Computed values

r²SCAN+rVV10 predicts that hexafluoroacetylacetone (enol) adsorbed on Si(100)-(2×1), with one F on each dimer atom (adsorbed as the whole molecule, 0.85 per square nanometre) (remark: at best metastable, as a reacted form is lower in r2SCAN+rVV10) has a shortest nonbonded distance from adsorbate C to surface F of 2.76 Å, a largest change in O-H bond length on adsorption of -0.015 Å and a largest change in C-F bond length on adsorption of 0.012 Å.